Relaxed structures from a DFT study of interstitial Na in B4C (Cm)

They can include metastable forms and reference structures, such as a clean host or a free molecule. Learned potentials proposed many of the starting structures, and made any amorphous part.

A periodic cell (B96C24Na, charge -2, net moment 1 μB), relaxed in DD-RSH-CAM:
121
Lattice="-4.8622 0 8.8409 -8.7521 -5.594 -0.0004 8.7521 -5.594 0.0004" pbc="T T T"
B -4.357 -8.366 0.015
C -7.024 -5.611 0.006
B 0.004 -0.012 0.016
B 0.962 -7.059 0.434
B 0.876 -9.768 0.537
B -3.487 -6.936 0.542
B 5.257 -6.93 0.482
B -3.515 -4.217 0.501
B 0.939 -4.16 0.49
B 5.268 -4.217 0.508
B 0.866 -1.459 0.558
B 2.464 -6.488 1.244
B -1.979 -9.284 1.347
B -1.955 -7.486 1.348
B -0.463 -6.536 1.337
B -0.47 -4.701 1.27
B 2.428 -4.678 1.321
B -1.986 -3.657 1.255
B -1.996 -1.873 1.324
B -0.568 -10.284 1.436
B -4.935 -7.481 1.447
B 3.837 -7.465 1.375
B -6.391 -6.53 1.393
B -6.391 -4.716 1.362
B -4.968 -3.683 1.402
B 3.838 -3.69 1.426
B -0.576 -0.911 1.442
B 1.12 -7.118 2.14
B 5.318 -6.943 2.243
B -3.495 -4.182 2.242
B -3.411 -9.797 2.266
B 0.925 -9.773 2.301
B -3.425 -6.958 2.288
B 0.972 -4.213 2.276
B 0.879 -1.488 2.339
B 1.934 -5.636 2.711
B -2.512 -8.385 2.815
B 0.259 -5.809 2.798
B -6.968 -5.62 2.814
B -2.56 -2.741 2.777
B -4.331 -8.383 2.907
B -8.757 -5.602 2.917
B -4.368 -2.768 2.879
C 1.046 -8.411 3.058
C -3.444 -5.564 3.073
C 5.459 -5.582 3.087
Na -1.487 -4.81 3.07
C 0.952 -2.874 3.19
B 4.128 -5.582 3.59
B -0.245 -7.911 3.711
B -4.719 -5.573 3.664
C -1.633 -8.428 4.122
C -0.315 -6.423 4.112
C -6.061 -5.588 4.132
C 2.786 -5.598 4.08
B -0.274 -3.144 4.086
C -1.705 -2.737 4.12
B -2.447 -11.178 4.436
C -5.08 -8.382 4.399
B 1.91 -8.379 4.389
C -9.474 -5.58 4.406
C -5.097 -2.785 4.392
B 1.95 -2.803 4.414
B -2.729 -5.548 4.56
B -1.587 -9.745 4.935
B -1.682 -6.987 4.859
B 2.806 -6.961 4.942
B 2.793 -4.233 4.945
B -1.583 -1.408 4.95
B -5.952 -6.955 4.962
B -5.978 -4.21 4.955
B -1.735 -4.036 5.062
B -0.001 -6.408 5.682
B -0.133 -4.506 5.711
B -4.451 -9.296 5.763
B -4.445 -7.504 5.788
B -8.823 -6.481 5.765
B -8.828 -4.682 5.758
B -4.481 -3.675 5.8
B -4.443 -1.893 5.773
B -3.018 -10.274 5.865
B -7.378 -7.464 5.865
B 1.367 -7.46 5.889
B -3.055 -6.486 5.903
B -7.411 -3.677 5.854
B 1.358 -3.652 5.886
B -3.017 -0.894 5.879
B -3.103 -4.64 5.961
B -1.462 -6.973 6.628
B -1.495 -9.746 6.689
B -10.25 -6.987 6.708
B -5.869 -6.967 6.7
B 2.884 -6.961 6.697
B -5.896 -4.203 6.696
B 2.873 -4.223 6.7
B -1.544 -4.09 6.737
B -0.607 -5.517 7.128
B -4.998 -8.403 7.216
B -9.373 -5.576 7.214
B -5.011 -2.786 7.226
B -6.781 -8.378 7.346
B -2.388 -5.562 7.321
B -6.79 -2.785 7.324
B -11.17 -5.581 7.35
C -1.322 -8.345 7.478
C -5.716 -5.589 7.502
C 3.033 -5.594 7.527
C -1.351 -2.727 7.573
B -2.674 -8.397 7.906
B 1.671 -5.588 7.944
B -7.058 -5.587 7.991
B -2.699 -2.783 7.992
C 0.333 -5.563 8.45
C -4 -8.439 8.455
C -8.405 -5.582 8.493
C -4.042 -2.788 8.492
C -7.498 -8.374 8.828
B -0.481 -8.372 8.803
B -4.779 -5.613 8.767
C -3.056 -5.592 8.775
C -7.508 -2.777 8.796

A periodic cell (B96C24Na, charge -3), relaxed in DD-RSH-CAM with forces of up to 0.18 eV/Å left:
121
Lattice="-4.8622 0 8.8409 -8.7521 -5.594 -0.0004 8.7521 -5.594 0.0004" pbc="T T T"
B -4.354 -8.37 0.01
C -7.021 -5.615 0.005
B 0.001 -0.01 0.018
B 0.958 -7.06 0.438
B 0.888 -9.77 0.534
B -3.482 -6.943 0.535
B 5.261 -6.929 0.476
B -3.513 -4.213 0.498
B 0.939 -4.16 0.498
B 5.27 -4.225 0.496
B 0.871 -1.456 0.561
B 2.466 -6.489 1.242
B -1.978 -9.289 1.343
B -1.952 -7.49 1.347
B -0.459 -6.532 1.344
B -0.468 -4.699 1.28
B 2.432 -4.68 1.316
B -1.985 -3.659 1.264
B -1.991 -1.874 1.326
B -0.56 -10.281 1.435
B -4.932 -7.484 1.44
B 3.841 -7.463 1.37
B -6.384 -6.532 1.397
B -6.379 -4.721 1.361
B -4.968 -3.678 1.395
B 3.839 -3.691 1.42
B -0.573 -0.907 1.443
B 1.126 -7.12 2.144
B 5.321 -6.946 2.24
B -3.503 -4.184 2.231
B -3.413 -9.798 2.259
B 0.939 -9.776 2.3
B -3.428 -6.959 2.273
B 0.976 -4.215 2.289
B 0.882 -1.486 2.347
B 1.946 -5.636 2.708
B -2.515 -8.389 2.808
B 0.278 -5.819 2.828
B -6.935 -5.619 2.826
B -2.557 -2.749 2.773
B -4.332 -8.379 2.901
B -8.742 -5.598 2.918
B -4.369 -2.77 2.876
C -3.483 -5.568 3.008
C 1.039 -8.415 3.062
C 5.462 -5.583 3.083
Na -1.51 -4.884 3.072
C 0.943 -2.874 3.2
B 4.133 -5.577 3.59
B -0.26 -7.912 3.719
B -4.6 -5.54 3.872
C -1.647 -8.434 4.119
C -0.316 -6.438 4.116
C -6.031 -5.578 4.142
C 2.793 -5.594 4.082
B -0.275 -3.214 4.116
C -1.704 -2.749 4.113
C -5.084 -8.385 4.399
B 1.902 -8.373 4.396
C -9.47 -5.581 4.405
B 6.306 -5.589 4.436
C -5.106 -2.783 4.394
B 1.946 -2.796 4.418
B -2.856 -5.528 4.546
B -1.702 -6.947 4.8
B -1.598 -9.743 4.935
B 2.816 -6.96 4.944
B 2.788 -4.228 4.948
B -1.58 -1.416 4.943
B -5.952 -6.94 4.967
B -5.996 -4.211 4.967
B -1.781 -4.041 5.049
B 0.033 -6.375 5.673
B -0.138 -4.494 5.702
B -4.458 -9.302 5.763
B -4.443 -7.516 5.791
B -8.822 -6.477 5.764
B -8.833 -4.676 5.757
B -4.497 -3.673 5.818
B -4.437 -1.899 5.776
B -3.021 -10.278 5.866
B -7.371 -7.453 5.871
B 1.382 -7.429 5.908
B -3.049 -6.514 5.9
B -7.421 -3.657 5.862
B 1.349 -3.637 5.895
B -3.013 -0.899 5.877
B -3.142 -4.642 5.965
B -1.467 -6.963 6.608
B -1.498 -9.743 6.689
B -10.248 -6.988 6.704
B -5.862 -6.964 6.703
B 2.902 -6.956 6.701
B -5.908 -4.195 6.707
B 2.867 -4.223 6.702
B -1.538 -4.089 6.722
B -0.624 -5.529 7.117
B -4.999 -8.407 7.219
B -9.375 -5.574 7.212
B -5.008 -2.782 7.235
B -6.777 -8.374 7.348
B -11.169 -5.583 7.348
B -2.413 -5.549 7.305
B -6.784 -2.773 7.333
C -1.31 -8.339 7.469
C -5.716 -5.587 7.51
C 3.035 -5.591 7.529
C -1.345 -2.724 7.567
B -2.669 -8.371 7.88
B 1.647 -5.619 7.864
B -7.058 -5.589 7.995
B -2.692 -2.799 7.984
C 0.33 -5.568 8.436
C -3.99 -8.439 8.451
C -8.406 -5.582 8.49
C -4.033 -2.789 8.497
C -7.496 -8.382 8.823
B -0.477 -8.369 8.797
B -4.777 -5.61 8.774
C -3.059 -5.59 8.771
C -7.501 -2.773 8.8
